When the reaction O-WF5* + HCOOH → O-WF4(O2CH)* + HF (co-reactant's ligand exchange; following O-H* + WF6 → O-WF5* + HF; the grafted W is bonded to one O of the surface) on α-cristobalite SiO₂(101) with a single-silanol density of 4.9 nm⁻² (1.63 nm² cell) is calculated with r2SCAN+rVV10, the E_HOMO − E_vac of the slab before the reaction step is -8.51 eV, the E_LUMO of the slab vs. vacuum (before the step) is -5.16 eV and the outward dipole change Δμ per cell (TS − initial surface) is 0.17 e Å.